DFT results

Calculations on a substitutional Sn atom complexed with a substitutional O atom in diamond (C) (charge-state-specific ground-state geometry) with DFT-r2SCAN yield a relaxation volume (charge 0) of 18.3 Å³, a slope of the formation energy with tensile biaxial strain in the (001) plane (charge 0, minimum over orientations) of -1079 meV/%, a slope of the formation energy with tensile biaxial strain in the (001) plane (charge 0, maximum over orientations) of -606 meV/%, a slope of the formation energy with tensile strain under uniaxial stress along [110] (charge 0, minimum over orientations) of -625 meV/% and a slope of the formation energy with tensile strain under uniaxial stress along [110] (charge 0, maximum over orientations) of -190 meV/%.
Calculations on a vacancy on the O sublattice complexed with Sr on the Hf site in HfO$_{4}$Zr [Pc] (ordered alloy, ground-state structure in each charge state) with DD-r²SCAN (remark: not checked against measurements) yield a relaxation volume (charge -1, Fermi level at the valence band top) of 9.7 Å³ and a relaxation volume (charge -1, Fermi level at the conduction band bottom) of 7.6 Å³.
Calculations on a F interstitial defect complexed with Be on the Ga site in GaN (charge-state-specific ground-state geometry) with DD-r²SCAN (remark: not checked against measurements) yield a relaxation volume (charge 0) of 3.1 Å³, a slope of the formation energy with tensile biaxial strain in the (001) plane (charge 0) of -123 meV/%, a slope of the formation energy with tensile strain under uniaxial stress along [100] (charge 0, minimum over orientations) of -86 meV/% and a slope of the formation energy with tensile strain under uniaxial stress along [100] (charge 0, maximum over orientations) of 43 meV/%.
Calculations on Ca on Al's site next to Ca on Al's site in wurtzite AlN [P63mc] (in its lowest form at each charge) with DFT-r2SCAN (remark: the spin is unsure; not checked against measurements) yield a relaxation volume (charge +1, Fermi level at the valence band top) of 24.1 Å³, a relaxation volume (charge +1, Fermi level at the conduction band bottom) of 30.8 Å³, a slope of the formation energy with tensile biaxial strain in the (001) plane (charge +1, Fermi level at the valence band top) of -488 meV/%, a slope of the formation energy with tensile strain under uniaxial stress along [100] (charge +1, Fermi level at the valence band top, minimum over orientations) of -191 meV/% and a slope of the formation energy with tensile strain under uniaxial stress along [100] (charge +1, Fermi level at the valence band top, maximum over orientations) of -159 meV/%.
With DD-r²SCAN, we obtain for the Ga self-interstitial complexed with N on the O site in monoclinic Ga$_{2}$O$_{3}$ (charge-state-specific ground-state geometry) (remark: not checked against measurements) a relaxation volume (charge 0) of 21.1 Å³, a slope of the formation energy with tensile biaxial strain in the (001) plane (charge 0) of -290 meV/% and a slope of the formation energy with tensile strain under uniaxial stress along [100] (charge 0) of -67 meV/%.
With DD-r²SCAN, we obtain for a vacancy on the O sublattice complexed with Ga on the Mg site in MgO (charge-state-specific ground-state geometry) (remark: not checked against measurements) a relaxation volume (charge -1, Fermi level at the valence band top) of 14.4 Å³, a relaxation volume (charge -1, Fermi level at the conduction band bottom) of 4.1 Å³, a slope of the formation energy with tensile biaxial strain in the (001) plane (charge -1, Fermi level at the valence band top, minimum over orientations) of -261 meV/%, a slope of the formation energy with tensile biaxial strain in the (001) plane (charge -1, Fermi level at the valence band top, maximum over orientations) of -211 meV/%, a slope of the formation energy with tensile strain under uniaxial stress along [110] (charge -1, Fermi level at the valence band top, minimum over orientations) of -122 meV/% and a slope of the formation energy with tensile strain under uniaxial stress along [110] (charge -1, Fermi level at the valence band top, maximum over orientations) of -99 meV/%.
With HSEsol, we obtain for Zn on In's site next to interstitial H in bixbyite In2O3 [Ia-3] (in its lowest form at each charge) (remark: not checked against measurements) a relaxation volume (charge +1, Fermi level at the valence band top) of 0.0 Å³ and a relaxation volume (charge +1, Fermi level at the conduction band bottom) of 5.6 Å³.
With DFT-HSE06, we obtain for Mg on the Si site complexed with Ga on the Si site in low quartz (O$_{2}$Si) (charge-state-specific ground-state geometry) (remark: not checked against measurements) a relaxation volume (charge 0) of 7.7 Å³.
Calculations on Te on the P site complexed with Si on the Ga site in GaP (charge-state-specific ground-state geometry) with DD-r²SCAN (remark: not checked against measurements) yield a relaxation volume (charge 0) of 12.7 Å³, a slope of the formation energy with tensile biaxial strain in the (001) plane (charge 0) of -83 meV/%, a slope of the formation energy with tensile strain under uniaxial stress along [110] (charge 0, minimum over orientations) of -55 meV/% and a slope of the formation energy with tensile strain under uniaxial stress along [110] (charge 0, maximum over orientations) of -26 meV/%.
With DFT-HSE06, we obtain for Nb on Hf's site next to Y on Hf's site in monoclinic HfO2 [P21/c] (in its lowest form at each charge) (remark: not checked against measurements) a relaxation volume (charge +1, Fermi level at the valence band top) of 3.3 Å³ and a relaxation volume (charge +1, Fermi level at the conduction band bottom) of 3.4 Å³.
With DD-r²SCAN, we obtain for a H interstitial defect complexed with B on the Be site in wurtzite BeO (charge-state-specific ground-state geometry) (remark: not checked against measurements) a relaxation volume (charge -2, Fermi level at the valence band top) of 15.7 Å³, a relaxation volume (charge -2, Fermi level at the conduction band bottom) of -0.6 Å³, a slope of the formation energy with tensile biaxial strain in the (001) plane (charge -2, Fermi level at the valence band top) of -557 meV/%, a slope of the formation energy with tensile strain under uniaxial stress along [100] (charge -2, Fermi level at the valence band top, minimum over orientations) of -267 meV/% and a slope of the formation energy with tensile strain under uniaxial stress along [100] (charge -2, Fermi level at the valence band top, maximum over orientations) of -148 meV/%.
With DFT-r2SCAN, we obtain for Sc on the Si site complexed with C on the Si site in 4H-CSi (charge-state-specific ground-state geometry) (remark: not checked against measurements) a relaxation volume (charge 0) of 4.3 Å³, a slope of the formation energy with tensile biaxial strain in the (001) plane (charge 0) of -212 meV/%, a slope of the formation energy with tensile strain under uniaxial stress along [100] (charge 0, minimum over orientations) of -134 meV/% and a slope of the formation energy with tensile strain under uniaxial stress along [100] (charge 0, maximum over orientations) of 14 meV/%.
With HSEsol, we obtain for a H interstitial defect complexed with La on the Hf site in zircon-type HfO$_{4}$Si (charge-state-specific ground-state geometry) (remark: not checked against measurements) a relaxation volume (charge 0) of 18.4 Å³, a slope of the formation energy with tensile biaxial strain in the (001) plane (charge 0) of -415 meV/%, a slope of the formation energy with tensile strain under uniaxial stress along [100] (charge 0, minimum over orientations) of -231 meV/% and a slope of the formation energy with tensile strain under uniaxial stress along [100] (charge 0, maximum over orientations) of -161 meV/%.
With DFT-HSE06, we obtain for the O self-interstitial complexed with Nb on the Zr site in monoclinic O$_{2}$Zr (charge-state-specific ground-state geometry) (remark: not checked against measurements) a relaxation volume (charge -1, Fermi level at the valence band top) of -3.4 Å³, a relaxation volume (charge -1, Fermi level at the conduction band bottom) of -2.9 Å³, a slope of the formation energy with tensile biaxial strain in the (001) plane (charge -1, Fermi level at the valence band top) of 81 meV/% and a slope of the formation energy with tensile strain under uniaxial stress along [100] (charge -1, Fermi level at the valence band top) of 65 meV/%.
Calculations on Pd on the Zr site in rock-salt NZr [Fm$\bar{3}$m] with RPBE (remark: not checked against measurements) yield a relaxation volume of 3.1 Å³, a slope of the formation energy with tensile biaxial strain in the (001) plane (minimum over orientations) of -90 meV/%, a slope of the formation energy with tensile biaxial strain in the (001) plane (maximum over orientations) of -62 meV/%, a slope of the formation energy with tensile strain under uniaxial stress along [100] (minimum over orientations) of -37 meV/% and a slope of the formation energy with tensile strain under uniaxial stress along [100] (maximum over orientations) of -14 meV/%.
Calculations on He migration by the interstitial mechanism in IrO2 [P42/mnm] (at the highest saddle for diffusion along [001], He next to 4 O and 4 Ir) with DFT-r2SCAN (remark: rough, from a coarse k-mesh) yield a relaxation volume of 2.3 Å³.
Calculations on Y on the Ca site complexed with O on the F site in CaF$_{2}$ [Fm$\bar{3}$m] (charge-state-specific ground-state geometry) with DFT-r2SCAN (remark: not checked against measurements) yield a relaxation volume (charge 0) of 0.7 Å³, a slope of the formation energy with tensile biaxial strain in the (001) plane (charge 0) of -5 meV/% and a slope of the formation energy with tensile strain under uniaxial stress along [110] (charge 0) of -1 meV/%.
Calculations on Pd on Si's site next to interstitial H in diamond cubic Si [Fd-3m] (in its lowest form at each charge) with DFT-HSE06 yield a relaxation volume (charge +1, Fermi level at the valence band top) of 0.9 Å³, a relaxation volume (charge +1, Fermi level at the conduction band bottom) of -1.9 Å³, a slope of the formation energy with tensile biaxial strain in the (001) plane (charge +1, Fermi level at the valence band top, minimum over orientations) of -100 meV/%, a slope of the formation energy with tensile biaxial strain in the (001) plane (charge +1, Fermi level at the valence band top, maximum over orientations) of 39 meV/%, a slope of the formation energy with tensile strain under uniaxial stress along [110] (charge +1, Fermi level at the valence band top, minimum over orientations) of -135 meV/% and a slope of the formation energy with tensile strain under uniaxial stress along [110] (charge +1, Fermi level at the valence band top, maximum over orientations) of 41 meV/%.
With DFT-HSE06, we obtain for a vacancy on the Ga sublattice complexed with Te on the As site in CuAu-I ordered As$_{2}$GaIn [P$\bar{4}$m2] (ordered alloy, ground-state structure in each charge state) (remark: not checked against measurements) a relaxation volume (charge -2, Fermi level at the valence band top) of -4.3 Å³, a relaxation volume (charge -2, Fermi level at the conduction band bottom) of -37.6 Å³, a slope of the formation energy with tensile biaxial strain in the (001) plane (charge -2, Fermi level at the valence band top) of 59 meV/%, a slope of the formation energy with tensile strain under uniaxial stress along [100] of the tetragonal cell (charge -2, Fermi level at the valence band top, minimum over orientations) of 28 meV/% and a slope of the formation energy with tensile strain under uniaxial stress along [100] of the tetragonal cell (charge -2, Fermi level at the valence band top, maximum over orientations) of 30 meV/%.
Calculations on La on the Al site complexed with C on the Al site in α-Al$_{2}$O$_{3}$ [R$\bar{3}$c] (charge-state-specific ground-state geometry) with DFT-r2SCAN (remark: not checked against measurements) yield a relaxation volume (charge +1, Fermi level at the valence band top) of 20.2 Å³, a relaxation volume (charge +1, Fermi level at the conduction band bottom) of 28.2 Å³, a slope of the formation energy with tensile biaxial strain in the (001) plane (charge +1, Fermi level at the valence band top) of -412 meV/%, a slope of the formation energy with tensile strain under uniaxial stress along [100] (charge +1, Fermi level at the valence band top, minimum over orientations) of -181 meV/% and a slope of the formation energy with tensile strain under uniaxial stress along [100] (charge +1, Fermi level at the valence band top, maximum over orientations) of -115 meV/%.
With DFT-r2SCAN, we obtain for Ni vacancy migration in Ni$_{3}$Si [Pm$\bar{3}$m] (self-diffusion) a relaxation volume (in the lowest state) of -3.3 Å³ and a relaxation volume (at the transition state) of -1.1 Å³.
With DFT-r2SCAN, we obtain for P trapped at a vacancy of N in TaN [P-62m] (P next to 5 Ta and 2 N) (remark: rough, from a coarse k-mesh) a relaxation volume of 11.6 Å³.
Calculations on a vacancy on the Cd sublattice complexed with Cl on the Te site in CdTe (charge-state-specific ground-state geometry) with DD-r²SCAN (remark: not checked against measurements) yield a relaxation volume (charge -1, Fermi level at the valence band top) of -30.2 Å³, a relaxation volume (charge -1, Fermi level at the conduction band bottom) of -43.6 Å³, a slope of the formation energy with tensile biaxial strain in the (001) plane (charge -1, Fermi level at the valence band top) of 52 meV/%, a slope of the formation energy with tensile strain under uniaxial stress along [110] (charge -1, Fermi level at the valence band top, minimum over orientations) of 18 meV/% and a slope of the formation energy with tensile strain under uniaxial stress along [110] (charge -1, Fermi level at the valence band top, maximum over orientations) of 34 meV/%.
Calculations on C on O's site next to a vacancy of O in cubic Y2O3 [Ia-3] (in the lowest form on its migration path) with DFT-PBEsol (remark: a rival form or path lies close; not checked against measurements) yield a relaxation volume (charge -2, Fermi level at the valence band top) of 10.6 Å³ and a relaxation volume (charge -2, Fermi level at the conduction band bottom) of 2.4 Å³.
Calculations on a F interstitial defect in α-quartz GeO$_{2}$ (at the energy minimum of the migration path) with DFT-HSE06 (remark: a rival form or path lies close; not checked against measurements) yield a relaxation volume (charge +1, Fermi level at the valence band top) of 7.7 Å³ and a relaxation volume (charge +1, Fermi level at the conduction band bottom) of 16.7 Å³.